Simulation summary

compound & system & theory & remark & result \\
\hline
amorphous Ga$_{2}$O$_{3}$ (a-Ga$_{2}$O$_{3}$) & O atom (bonded to 3 Ga; 2.50 Å from the defect) at interstitial H (charge -1; as a hydroxyl; nearest metals Ga at 2.3 Å, Ga at 2.5 Å, Ga at 2.7 Å, Ga at 2.8 Å and Ga at 3.0 Å) & DFT-r2SCAN & such values missed their lab check; a learned potential made the glass; metals trap two of the electrons; includes a lasting rearrangement of the glass; the sign means little, as η is near 1 & quadrupole coupling C_Q of ¹⁷O -5.32 MHz; field-gradient asymmetry η 0.96 \\
amorphous In-Ga-Zn-O (In:Ga:Zn = 1:3:2) & O atom (bonded to 1 In, 1 Ga and 2 Zn; 3.38 Å from the defect) at an O vacancy holding one H (charge +1; as H on metal; the missing O was bonded to 2 In, 1 Ga and 1 Zn; nearest metals In at 2.0 Å, Zn at 2.1 Å, In at 2.4 Å, Ga at 3.0 Å and Ga at 3.3 Å) & HSE06 on r2SCAN geometries & such values missed their lab check; a learned potential made the glass & quadrupole coupling C_Q of ¹⁷O 3.50 MHz \\
amorphous In-Zn oxide (In:Zn = 1:1) & O atom (bonded to 2 In and 2 Zn; 2.92 Å from the defect) at interstitial H (charge +1; as a hydroxyl; nearest metals Zn at 2.5 Å, Zn at 2.6 Å, Zn at 2.6 Å, In at 2.6 Å and In at 2.8 Å) & DFT-r2SCAN & such values missed their lab check; a learned potential made the glass & quadrupole coupling C_Q of ¹⁷O -2.02 MHz; field-gradient asymmetry η 0.18 \\
amorphous In-Ga-Zn oxide (In:Ga:Zn = 3:1:2) & O atom (bonded to 2 In and 1 Ga; 3.15 Å from the defect) at two interstitial H from a split H2 (charge 0; as one H on metal and a hydroxyl; the metals nearest to either H are Zn at 1.6 Å, Zn at 1.9 Å, Ga at 2.3 Å, Zn at 2.5 Å and In at 2.7 Å) & DFT-r2SCAN & such values missed their lab check; a learned potential made the glass; includes a lasting rearrangement of the glass & quadrupole coupling C_Q of ¹⁷O 3.80 MHz; field-gradient asymmetry η 0.23 \\
amorphous In-Zn oxide (In:Zn = 1:2) & O atom (bonded to 4 Zn; 2.97 Å from the defect) at an O vacancy holding one H (charge -1; as H on metal; the missing O was bonded to 2 In and 2 Zn; nearest metals Zn at 1.9 Å, In at 2.1 Å, Zn at 2.4 Å, In at 2.5 Å and Zn at 2.9 Å) & HSE06 on r2SCAN geometries & such values missed their lab check; a learned potential made the glass; it may ionize in a larger cell; metals trap two of the electrons, and in HSE06 such forms are almost never as stable as charge +1; includes a lasting rearrangement of the glass & quadrupole coupling C_Q of ¹⁷O 2.62 MHz \\
amorphous In-Ga-Zn oxide (In:Ga:Zn = 3:2:1) & O atom (bonded to 1 Ga and 3 Zn; 3.53 Å from the defect) at interstitial H (charge +1; as a hydroxyl; nearest metals Zn at 2.3 Å, In at 2.4 Å, In at 2.6 Å, In at 2.7 Å and In at 3.5 Å) & LAK on r2SCAN geometries & such values missed their lab check; a learned potential made the glass & quadrupole coupling C_Q of ¹⁷O 3.97 MHz \\
indium gallium oxide (amorphous, 2 In per 1 Ga) & O atom (bonded to 1 In and 2 Ga at 1.89 to 2.11 Å), quenched sample no. 8, free of defects & HSE06 on r2SCAN geometries & such values missed their lab check; a learned potential made the glass & quadrupole coupling C_Q of ¹⁷O 4.67 MHz \\
amorphous In-Ga oxide (In:Ga = 1:1) & O atom (bonded to 2 In and 2 Ga at 1.90 to 2.31 Å), defect-free, quenched sample 7 & DFT-r2SCAN & such values missed their lab check; a learned potential made the glass & quadrupole coupling C_Q of ¹⁷O 2.97 MHz; field-gradient asymmetry η 0.39 \\
amorphous In-Ga-Zn-O (In:Ga:Zn = 3:1:1) & O atom (bonded to 3 In at 2.06 to 2.21 Å), quenched sample no. 8, free of defects & DFT-r2SCAN & such values missed their lab check; a learned potential made the glass & quadrupole coupling C_Q of ¹⁷O 3.38 MHz; field-gradient asymmetry η 0.85 \\
amorphous In-Ga-Zn-O (In:Ga:Zn = 2:3:1) & O atom (bonded to 3 In and 1 Ga; 2.91 Å from the defect) at an O vacancy (charge 0; the missing O was bonded to 1 In and 2 Ga; nearest metals In at 1.6 Å, Ga at 1.8 Å, Ga at 2.1 Å, In at 2.9 Å and In at 3.6 Å) & LAK on r2SCAN geometries & such values missed their lab check; a learned potential made the glass & quadrupole coupling C_Q of ¹⁷O 1.70 MHz \\
amorphous In-Ga oxide (In:Ga = 1:5) & O atom (bonded to 1 In and 2 Ga; to 1 In and 3 Ga without the defect; 3.29 Å from the defect) at an O vacancy (charge 0; the missing O was bonded to 3 Ga; nearest metals Ga at 1.9 Å, Ga at 2.2 Å, Ga at 2.4 Å, Ga at 2.6 Å and Ga at 3.9 Å) & HSE06 on r2SCAN geometries & such values missed their lab check; a learned potential made the glass & quadrupole coupling C_Q of ¹⁷O 3.82 MHz \\
indium zinc oxide (amorphous, 1 In per 5 Zn) & O atom (bonded to 1 In and 3 Zn; 2.82 Å from the defect) at an O vacancy holding one H (charge +1; as H on metal; the missing O was bonded to 2 In and 2 Zn; nearest metals Zn at 2.0 Å, Zn at 2.0 Å, In at 2.2 Å, In at 2.9 Å and Zn at 3.2 Å) & HSE06 on r2SCAN geometries & such values missed their lab check; a learned potential made the glass & quadrupole coupling C_Q of ¹⁷O -2.87 MHz \\
indium zinc oxide (amorphous, 2 In per 1 Zn) & O atom (bonded to 2 In and 2 Zn; 2.88 Å from the defect) at interstitial H (charge -1; as a hydroxyl; nearest metals Zn at 2.4 Å, Zn at 2.5 Å, Zn at 2.5 Å, Zn at 2.6 Å and In at 3.0 Å) & DFT-r2SCAN & such values missed their lab check; a learned potential made the glass; it may ionize in a larger cell; metals trap two of the electrons, and in HSE06 such forms are almost never as stable as charge +1 & quadrupole coupling C_Q of ¹⁷O -2.44 MHz; field-gradient asymmetry η 0.55 \\
indium zinc oxide (amorphous, 1 In per 3 Zn) & O atom (bonded to 1 In and 4 Zn at 1.96 to 2.52 Å), quenched sample no. 5, free of defects & DFT-r2SCAN & such values missed their lab check; a learned potential made the glass & quadrupole coupling C_Q of ¹⁷O -0.87 MHz; field-gradient asymmetry η 0.84 \\
amorphous InGaZnO4 & O atom (bonded to 2 In and 1 Ga; 2.26 Å from the defect) at an O vacancy holding one H (charge -1; as H on metal; the missing O was bonded to 3 In; nearest metals In at 1.7 Å, In at 1.8 Å, In at 2.2 Å, Zn at 3.1 Å and In at 3.2 Å) & HSE06 on r2SCAN geometries & such values missed their lab check; a learned potential made the glass; it may ionize in a larger cell; metals trap two of the electrons, and in HSE06 such forms are almost never as stable as charge +1 & quadrupole coupling C_Q of ¹⁷O 6.91 MHz \\
amorphous In-Ga-Zn-O (In:Ga:Zn = 1:1:2) & O atom (bonded to 2 In and 2 Zn; 2.94 Å from the defect) at an O vacancy holding two H (charge 0; as two H on metals; the missing O was bonded to 2 In and 2 Zn; nearest metals Zn at 1.8 Å, In at 2.2 Å, In at 2.4 Å, Zn at 2.6 Å and Ga at 3.3 Å) & HSE06 on r2SCAN geometries & such values missed their lab check; a learned potential made the glass & quadrupole coupling C_Q of ¹⁷O 2.96 MHz \\
amorphous In-Ga-Zn-O (In:Ga:Zn = 5:1:3) & O atom (bonded to 2 In and 2 Zn; 3.81 Å from the defect) at an O vacancy (charge +2; the missing O was bonded to 2 In and 2 Zn; nearest metals Zn at 1.8 Å, Zn at 2.0 Å, In at 2.4 Å, In at 2.4 Å and Ga at 3.1 Å) & LAK on r2SCAN geometries & such values missed their lab check; a learned potential made the glass; includes a lasting rearrangement of the glass; the sign means little, as η is near 1 & quadrupole coupling C_Q of ¹⁷O 2.23 MHz \\
amorphous In-Ga-Zn-O (In:Ga:Zn = 1:2:1) & O atom (bonded to 2 Ga and 1 Zn; 3.13 Å from the defect) at an O vacancy (charge +2; the missing O was bonded to 2 In and 1 Ga; nearest metals Ga at 2.4 Å, In at 2.4 Å, In at 2.4 Å, Zn at 3.0 Å and In at 3.6 Å) & DFT-r2SCAN & such values missed their lab check; a learned potential made the glass & quadrupole coupling C_Q of ¹⁷O -4.76 MHz; field-gradient asymmetry η 0.39 \\
amorphous In-Ga-Zn-O (In:Ga:Zn = 1:4:1) & O atom (bonded to 1 In and 2 Ga; 3.43 Å from the defect) at an O vacancy holding one H (charge -1; as H on metal; the missing O was bonded to 2 Ga and 1 Zn; nearest metals Ga at 1.5 Å, Ga at 1.5 Å, Zn at 2.1 Å, Zn at 3.5 Å and Zn at 3.6 Å) & DFT-r2SCAN & such values missed their lab check; a learned potential made the glass; metals trap two of the electrons, and in HSE06 such forms are almost never as stable as charge +1 & quadrupole coupling C_Q of ¹⁷O 4.88 MHz; field-gradient asymmetry η 0.59 \\
amorphous In-Zn oxide (In:Zn = 5:1) & O atom (bonded to 3 In; 2.86 Å from the defect) at interstitial H (charge -1; as a hydroxyl; nearest metals In at 2.6 Å, In at 2.6 Å, In at 2.7 Å, Zn at 2.9 Å and In at 2.9 Å) & DFT-r2SCAN & such values missed their lab check; a learned potential made the glass; it may ionize in a larger cell; metals trap two of the electrons, and in HSE06 such forms are almost never as stable as charge +1; includes a lasting rearrangement of the glass & quadrupole coupling C_Q of ¹⁷O 4.24 MHz; field-gradient asymmetry η 0.22 \\
amorphous In-Ga-Zn-O (In:Ga:Zn = 5:1:6) & O atom (neighbours Zn at 1.92 Å (which has 4 O), Zn at 1.96 Å (4 O), Zn at 2.08 Å (3 O), In at 2.16 Å (6 O); 2.92 Å from the defect) at an O vacancy holding one H (charge -1; as H on metal; the missing O was bonded to 1 In, 1 Ga and 2 Zn; nearest metals Ga at 1.5 Å, Zn at 1.9 Å, In at 2.0 Å, Zn at 2.7 Å and Zn at 2.8 Å) & HSE06 on r2SCAN geometries & such values missed their lab check; a learned potential made the glass; it may ionize in a larger cell; metals trap two of the electrons, and in HSE06 such forms are almost never as stable as charge +1 & quadrupole coupling C_Q of ¹⁷O -1.98 MHz; field-gradient asymmetry η 0.73 \\
gallium zinc oxide (amorphous, 2 Ga per 1 Zn) & O atom (bonded to 2 Ga and 1 Zn; 3.09 Å from the defect) at an O vacancy (charge 0; the missing O was bonded to 2 Ga and 1 Zn; nearest metals Ga at 1.4 Å, Ga at 1.7 Å, Zn at 2.3 Å, Ga at 3.1 Å and Ga at 3.1 Å) & LAK on r2SCAN geometries & such values missed their lab check; a learned potential made the glass & quadrupole coupling C_Q of ¹⁷O 4.94 MHz \\
gallium zinc oxide (amorphous, 1 Ga per 2 Zn) & O atom (bonded to 1 Ga and 3 Zn; 3.42 Å from the defect) at an O vacancy (charge +2; the missing O was bonded to 4 Zn; nearest metals Zn at 2.4 Å, Zn at 2.5 Å, Zn at 2.7 Å, Zn at 2.8 Å and Zn at 3.2 Å) & LAK on r2SCAN geometries & such values missed their lab check; a learned potential made the glass & quadrupole coupling C_Q of ¹⁷O 3.00 MHz \\
amorphous In-Ga-Zn-O (In:Ga:Zn = 2:1:3) & O atom (bonded to 2 In, 1 Ga and 1 Zn; 3.99 Å from the defect) at interstitial H (charge -1; as a hydroxyl; nearest metals Zn at 2.2 Å, In at 2.4 Å, In at 2.6 Å, Zn at 2.7 Å and Zn at 2.8 Å) & LAK on r2SCAN geometries & such values missed their lab check; a learned potential made the glass; it may ionize in a larger cell; metals trap two of the electrons, and in HSE06 such forms are almost never as stable as charge +1 & quadrupole coupling C_Q of ¹⁷O 2.35 MHz \\
indium gallium oxide (amorphous, 1 In per 2 Ga) & O atom (bonded to 1 In and 2 Ga; 3.14 Å from the defect) at an O vacancy holding two H (charge 0; as two H on metals; the missing O was bonded to 2 In and 1 Ga; nearest metals Ga at 1.9 Å, Ga at 2.7 Å, In at 2.9 Å, Ga at 3.2 Å and In at 3.3 Å) & LAK on r2SCAN geometries & such values missed their lab check; a learned potential made the glass; the sign means little, as η is near 1 & quadrupole coupling C_Q of ¹⁷O 3.48 MHz \\
gallium zinc oxide (amorphous, 5 Ga per 1 Zn) & O atom (bonded to 3 Ga; 3.01 Å from the defect) at an O vacancy (charge +2; the missing O was bonded to 3 Ga; nearest metals Ga at 1.8 Å, Ga at 2.4 Å, Ga at 2.6 Å, Ga at 2.9 Å and Ga at 3.3 Å) & HSE06 on r2SCAN geometries & such values missed their lab check; a learned potential made the glass; includes a lasting rearrangement of the glass & quadrupole coupling C_Q of ¹⁷O 7.09 MHz \\
amorphous In-Ga-Zn-O (In:Ga:Zn = 2:1:2) & O atom (bonded to 2 In and 1 Zn; 3.41 Å from the defect) at interstitial H (charge -1; as a hydroxyl; nearest metals Zn at 2.5 Å, In at 2.8 Å, In at 3.0 Å, In at 3.1 Å and Zn at 3.2 Å) & DFT-r2SCAN & such values missed their lab check; a learned potential made the glass; metals trap two of the electrons, and in HSE06 such forms are almost never as stable as charge +1 & quadrupole coupling C_Q of ¹⁷O 5.20 MHz; field-gradient asymmetry η 0.52 \\
amorphous In-Ga oxide (In:Ga = 3:1) & O atom (bonded to 3 In and 1 Ga; 3.47 Å from the defect) at an O vacancy holding two H (charge +2; as one H on metal and a hydroxyl; the missing O was bonded to 4 In; nearest metals In at 2.2 Å, In at 2.2 Å, In at 2.2 Å, In at 2.7 Å and In at 3.8 Å) & HSE06 on r2SCAN geometries & such values missed their lab check; a learned potential made the glass & quadrupole coupling C_Q of ¹⁷O -1.86 MHz \\
amorphous In-Ga-Zn-O (In:Ga:Zn = 10:1:1) & O atom (bonded to 2 In, 1 Ga and 1 Zn; 3.17 Å from the defect) at interstitial H (charge -1; as H on metal; nearest metals Zn at 1.9 Å, Ga at 2.0 Å, In at 2.1 Å, In at 3.1 Å and In at 3.1 Å) & DFT-r2SCAN & such values missed their lab check; a learned potential made the glass; usually not the lowest form at this charge & quadrupole coupling C_Q of ¹⁷O 4.14 MHz; field-gradient asymmetry η 0.42 \\
amorphous In-Ga-Zn oxide (In:Ga:Zn = 2:1:1) & O atom (bonded to 2 In, 1 Ga and 1 Zn at 1.97 to 2.23 Å), defect-free, quenched sample 8 & DFT-r2SCAN & such values missed their lab check; a learned potential made the glass & quadrupole coupling C_Q of ¹⁷O 1.65 MHz; field-gradient asymmetry η 0.47 \\
amorphous In-Ga-Zn-O (In:Ga:Zn = 4:2:3) & O atom (bonded to 2 In and 1 Ga; 3.23 Å from the defect) at an O vacancy holding one H (charge -1; as H on metal; the missing O was bonded to 3 In and 1 Zn; nearest metals In at 2.0 Å, In at 2.0 Å, Zn at 2.3 Å, In at 2.7 Å and Zn at 3.2 Å) & HSE06 on r2SCAN geometries & such values missed their lab check; a learned potential made the glass; it may ionize in a larger cell; metals trap two of the electrons, and in HSE06 such forms are almost never as stable as charge +1 & quadrupole coupling C_Q of ¹⁷O 4.59 MHz \\
amorphous In-Ga-Zn-O (In:Ga:Zn = 1:3:6) & O atom (bonded to 1 Ga and 2 Zn; 2.86 Å from the defect) at an O vacancy (charge +2; the missing O was bonded to 1 Ga and 3 Zn; nearest metals Zn at 2.3 Å, Zn at 2.5 Å, Zn at 2.6 Å, Ga at 2.8 Å and Zn at 3.2 Å) & LAK on r2SCAN geometries & such values missed their lab check; a learned potential made the glass; includes a lasting rearrangement of the glass & quadrupole coupling C_Q of ¹⁷O 4.13 MHz \\